According to r2SCAN meta-GGA, PuNi3-type ThFe3 has a cell parameter a of 5.194 Å and a c-axis lattice parameter of 25.25 Å. Experimentally, ThFe3 (R-3m) has a = 5.22 Å (PuNi3 type).
At the DFT (PBEsol) level, In3AlP3As in No. 39 shows a cell parameter a of 8.240 Å, a lattice parameter b of 8.220 Å, a c-axis lattice parameter of 11.61 Å, a D_calc of 4.555 g/cc, a mean nearest-neighbor separation of 2.449 Å and an average nearest-neighbor distance around As (CN = 4) of 2.571 Å.
At the rev-vdW-DF2 level, Sn8Se3S5 in No. 8 shows a hole effective mass (harmonic mean over directions) of 0.336 m_0 and a SnS–SnSe mixing energy (Pnma endmembers as reference) of 6.663 meV atom⁻¹.
At the revPBE level, a two-dimensional crystal of Ta2TeS3 (remark: doubtful: it includes the strain energy of another functional's geometry) shows a mixing energy relative to isostructural TaS2 and TaTe2 sheets of -2.6 meV atom⁻¹.
According to DFT-LDA, a sheet of SnPtSe4 in C2/m (2 layers) has a calculated minimum vertical band gap of 0.664 eV.
At the DFT (PBE) level, the (010) surface of Zn2SSe in Pmc21 (6.8 Å film) shows an ionization potential (IP) of 5.67 eV.
According to DFT (PBE), NiFe in No. 65 has an electronic DOS in a window of about ±0.2 eV centered on the Fermi energy of 0.789 states/eV per atom, a spin polarization around the Fermi energy of -60.77 % and a maximum atom-resolved spin moment of 2.694 μB. In experiments on Fe0.5Ni0.5 (alloy, Fm-3m), the ordered moment is 2.54 μB (single crystal, for Fe, 300 K, disordered, neutron scattering).
At the DFT (PBEsol) level, Te-site P in rock-salt tin telluride (1 in 16) shows a cell parameter a of 6.225 Å, a mean distance between the dopant and its 6 nearest neighbours of 2.883 Å and a lattice volume change on a per-atom basis of -2.489 %.
At the DFT (PBE) level, the (0 1 0) surface of Sc3In2N5 in No. 71 (6.9 Å film) shows a surface energy σ of 0.94 J m-2.
According to DFT (PBEsol), the (1 0 0) surface of In2PBr in No. 31 (4.1 Å film) has a calculated minimum vertical band gap of 0.808 eV.
At the optB86b-vdW level, vulcanite copper monotelluride in No. 59 shows an electronic DOS in a window of about ±0.2 eV centered on the Fermi energy of 0.347 states/eV per atom and an average Fermi velocity of 7.300 10⁵ m/s.
According to r2SCAN meta-GGA, the (1 0 0) surface of C54 titanium digermanide (3.7 Å film) has an E_vac − EF of 4.16 eV.
At the DFT-LDA level, the (11-20) surface of MoSiC2 in P3m1 (6.2 Å film) shows an electronic DOS in a window of about ±0.2 eV centered on the Fermi energy of 0.340 states/eV per atom.
According to PET-OMAD-S (machine-learned potential), V2HfTa2C5 in Immm has a frequency of the lowest Γ-point optical mode (negative values denote imaginary frequencies) of 100.3 cm⁻¹.
At the DFT (PBEsol) level, the (0 0 1) surface of LiAlSi in No. 129 (6.6 Å film) shows an electronic DOS in a window of about ±0.2 eV centered on the Fermi energy of 0.156 states/eV per atom.
At the DFT (PBE) level, ZrVH4 in R-3m shows an electronic DOS in a window of about ±0.4 eV centered on the Fermi energy of 0.461 states/eV per atom and a spin polarization around the Fermi energy of 8.47 %.
According to HSE06 hybrid DFT, the (0 0 1) surface of InI (indium(I) iodide) in No. 63 (14.1 Å film) has an electron affinity χ of 3.36 eV.
According to PET-OMAD-S (machine-learned potential), the (311) surface of fluorite-type PtAl2 in Fm-3m (10.7 Å film) has a surface energy σ of 1.82 J m-2.
At the HSE06 hybrid DFT level, Li3Al2GaS6 in No. 5 (remark: doubtful: it includes the strain energy of another functional's geometry) shows a LiAlS2–LiGaS2 mixing energy (P-4m2 endmembers as reference) of 0.939 meV atom⁻¹.
At the PET-OMAD-S (machine-learned potential) level, SnSi5C6 in No. 8 shows a heat of formation of -0.02 eV atom⁻¹.
According to DFT-LDA, a two-dimensional crystal of GeSb2Te4 (GST124) in No. 160 (2 layers) has a cleavage energy of 0.37 J m-2.
At the DFT (PBEsol) level, the (1 0 0) surface of argutite (germanium dioxide) (8.8 Å film) shows a surface energy σ of 1.11 J m-2.
According to PET-OMat-S (machine-learned potential), LaI in P63/mmc has a heat of formation of -1.18 eV atom⁻¹.
According to DFT (PBEsol), the (100) surface of PbSn4Se5 in I4/mmm (4.2 Å film) has a calculated band gap of 1.15 eV.